Within LDA, the Ruddlesden–Popper (RP) compound Sr₅Ti₄O₁₃ ((001) film at 0% biaxial strain, space group Ccce, the ideal Ruddlesden-Popper cell's axes a ≤ b, single domain at 0 K and fixed strain) (remark: the same calculation in r2SCAN+rVV10 missed its lab check; functionals disagree on whether it's polar) is found to have a directionally averaged static relative permittivity ε_r of 207, an out-of-plane ε(0) of 44.3, a static dielectric tensor component ε_aa of 288, a static permittivity in the b direction of 288 and an ε_c(0) of 44.3.
Within HSE06, tetragonal P42/nmc ZrO₂ with Y and Nb substituting 6.25% and 6.25% of the cations, respectively (σ = 0, single SQS configuration, Zr₂₈Y₂Nb₂O₆₄) (remark: the same calculation in r2SCAN+rVV10 missed its lab check) is found to have an average clamped static dielectric constant of 46.2, a smallest principal component of the clamped static dielectric tensor of 20.3, an intermediate principal value of the clamped static dielectric tensor of 55.6 and a highest principal static k value at fixed strain of 62.8.
rutile-structured TiO₂ with 2 strontium substituted for titanium and 2 missing oxygen atoms per 8 formula units (lowest-energy configuration found, relaxed to zero stress, space group P1, ideal rutile axes with a ≤ b, single domain at 0 K and constant strain) was studied in LDA (remark: the same calculation in r2SCAN+rVV10 missed its lab check; the rutile cell is probably only metastable; the rutile cell is partly reconstructed; functionals give different forms of the rutile cell; undoped rutile TiO2 comes out much too soft), where its directionally averaged static relative permittivity ε_r equals 21.0, its static dielectric tensor component ε_aa equals 19.2, its static permittivity in the b direction equals 20.6 and its ε_c(0) equals 23.2.
Within r2SCAN+rVV10, Pca2₁ Hf₀.₅Zr₀.₅O₂ with 3.12% Mg on cation sites, compensated by vacancies on 1.56% of O sites ((001) thin film under -3% biaxial strain, one quasirandom Zr₁₆Hf₁₅MgO₆₃ supercell) (remark: not checked against measurements) is found to have an average clamped static dielectric constant of 21.4, a static dielectric constant normal to the film at fixed strain of 24.7, an ε_∞ (mean) of 4.85, a κ along the long axis a (static, fixed strain) of 18.2, a static dielectric constant along b at fixed strain of 21.3 and a polar-axis (c) static dielectric constant, strain-clamped of 24.7.
Within PBEsol, a rutile cell of 8 TiO₂ formula units in which 2 Sc and 2 Ta occupy Ti sites (lowest arrangement found, stress-free, space group Ima2, the ideal rutile cell's axes a ≤ b, single domain at 0 K and fixed strain) (remark: the same calculation in r2SCAN+rVV10 missed its lab check; a very soft mode makes the permittivity uncertain along one axis; functionals disagree on whether it's polar; the cell is polar, so this may be a frozen ferroelectric's response; undoped rutile TiO2 comes out much too soft) is found to have a directionally averaged static relative permittivity ε_r of 280, a static dielectric tensor component ε_aa of 52.2, a static permittivity in the b direction of 52.2 and an ε_c(0) of 740.
monoclinic ZrO₂, space group P21/c (epitaxially strained to the (011) plane of the polar phase at +1% biaxial strain, in its own lowest-energy orientation) was studied in r2SCAN (remark: not checked against measurements), where its average clamped static dielectric constant equals 21.8, its static permittivity normal to the film (at fixed strain, with its long axis in the film's plane and its twofold axis at about 45° to the film's normal) equals 24.2, its ε_∞ (mean) equals 4.91, its smallest principal component of the clamped static dielectric tensor equals 16.6, its intermediate principal value of the clamped static dielectric tensor equals 24.2 and its highest principal static k value at fixed strain equals 24.7.
Within LDA, monoclinic (P21/c) HfO2 with Ti on 12.5% of the cation sites (clamped to the polar phase's (001) plane at +2% biaxial strain, in its own lowest orientation, one quasi-random Hf28Ti4O64 cell) (remark: not checked against measurements) is found to have an average clamped static dielectric constant of 19.3, a clamped out-of-plane static permittivity, with the long and twofold axes both in the film plane of 22.7, an ε_∞ (mean) of 5.25, a smallest principal component of the clamped static dielectric tensor of 15.6, an intermediate principal value of the clamped static dielectric tensor of 19.7 and a highest principal static k value at fixed strain of 22.7.
t-phase (P42/nmc) ZrO₂ with La and Ge dopants on 12.5% and 6.25% of the cation sites and compensating vacancies on 3.12% of the O sublattice (σ = 0, single SQS configuration, Zr₂₆La₄Ge₂O₆₂) was studied in HSE06 (remark: the same calculation in r2SCAN+rVV10 missed its lab check; the tetragonal cell is distorted, and is tetragonal only on average), where its average clamped static dielectric constant equals 30.6, its smallest principal component of the clamped static dielectric tensor equals 25.2, its intermediate principal value of the clamped static dielectric tensor equals 28.6 and its highest principal static k value at fixed strain equals 37.9.
Within r2SCAN+rVV10, Pca2₁ ZrO₂ with 3.12% Mg on cation sites, compensated by vacancies on 1.56% of O sites ((111) thin film under -1% biaxial strain, one quasirandom Zr₃₁MgO₆₃ supercell) (remark: not checked against measurements) is found to have an average clamped static dielectric constant of 24.3, a static dielectric constant normal to the film at fixed strain of 25.3, an ε_∞ (mean) of 4.98, a κ along the long axis a (static, fixed strain) of 20.6, a static dielectric constant along b at fixed strain of 25.3 and a polar-axis (c) static dielectric constant, strain-clamped of 27.0.
Within LDA, Gd-doped, O-deficient tetragonal ZrO₂ (P42/nmc) with Gd on 6.25% of cation sites and compensating vacancies on 1.56% of O sites (lattice-matched to the polar phase's (001) plane under +1% biaxial strain, own minimum-energy orientation, cation disorder from a single Zr₃₀Gd₂O₆₃ SQS) (remark: the same calculation in r2SCAN+rVV10 missed its lab check; functionals disagree widely) is found to have an average clamped static dielectric constant of 48.9, an out-of-plane static permittivity at fixed strain, fourfold axis in plane of 60.3, a smallest principal component of the clamped static dielectric tensor of 21.7, an intermediate principal value of the clamped static dielectric tensor of 55.0 and a highest principal static k value at fixed strain of 70.1.
scandium-doped Hf₀.₅Zr₀.₅O₂, monoclinic P21/c polymorph, 6.25% cation-site substitution, 1.56% of O sites vacant as compensation (lattice-matched to the polar phase's (001) plane under +2% biaxial strain, own minimum-energy orientation, cation disorder from a single Hf₁₅Zr₁₅Sc₂O₆₃ SQS) was studied in LDA (remark: not checked against measurements), where its average clamped static dielectric constant equals 18.1, its clamped out-of-plane static permittivity, with the long and twofold axes both in the film plane equals 20.3, its ε_∞ (mean) equals 5.07, its smallest principal component of the clamped static dielectric tensor equals 15.5, its intermediate principal value of the clamped static dielectric tensor equals 18.4 and its highest principal static k value at fixed strain equals 20.3.
tetragonal (P42/nmc) HfO₂:La,F with La at a cation-site fraction of 3.12% and F at an anion-site fraction of 1.56% (σ = 0, single SQS configuration, Hf₃₁LaO₆₃F) was studied in HSE06 (remark: the same calculation in r2SCAN+rVV10 missed its lab check; the tetragonal cell is distorted, and is tetragonal only on average), where its average clamped static dielectric constant equals 34.4, its smallest principal component of the clamped static dielectric tensor equals 18.2, its intermediate principal value of the clamped static dielectric tensor equals 39.1 and its highest principal static k value at fixed strain equals 45.7.